Calculated properties

Calculations on LaCuAuGe2 (100) (space group I-4m2) (10.7 Å thick film) with HSE06 yield a theoretical band gap of 0.00 eV.
With HSE06, we obtain for Ca2Pd2Cu (space group Immm) a theoretical band gap of 0.00 eV.
With HSE06, we obtain for the (11-20) surface of MgLaPd4In2 (space group R-3m) (11.3 Å film) a theoretical band gap of 0.00 eV.
Calculations on BaPtPdAl2 (110) (space group Cmme) (8.9 Å thick film) with HISS yield a theoretical band gap of 0.00 eV.
With HISS, we obtain for the (100) surface of K2HgGeSe4 (space group I-42m) (7.9 Å film) a theoretical band gap of 3.36 eV.
With HSE06, we obtain for ordered Cs0.5K0.5C (010) (space group Pnma) (5.9 Å thick film) a theoretical band gap of 3.08 eV.
Calculations on WPt2 (001) (space group Cmcm) (6.8 Å thick film) with HSE06 yield a theoretical band gap of 0.00 eV.
Calculations on ScHf2Zr3N6 (space group C2/m) with HSE06 yield a theoretical band gap of 0.00 eV.
Calculations on Sr6S5Se (space group C2/m) with HSE12s yield a theoretical band gap of 3.37 eV.
Calculations on TaW2Mo (space group Immm) with HSE06 yield a theoretical band gap of 0.00 eV.
With HISS, we obtain for the (11-20) surface of LaRu (space group P63/mmc) (9.7 Å film) a theoretical band gap of 0.00 eV.
Calculations on Pt5In (010) (space group Cmmm) (17.9 Å thick film) with GGA-PBEsol yield a theoretical band gap of 0.00 eV.
Calculations on Hf3NbCN2 (100) (space group I4mm) (6.7 Å thick film) with HSE06 yield a theoretical band gap of 0.00 eV.
Calculations on FrNa2Cu3P2 (space group R-3m) with HSE06 yield a theoretical band gap of 1.32 eV.
With HSE06, we obtain for Mg3Y2Au4 (10-10) (space group P-3m1) (8.2 Å thick film) a theoretical band gap of 0.00 eV.
With HISS, we obtain for Ti2Fe3Pt4 (space group C2/m) a theoretical band gap of 0.00 eV.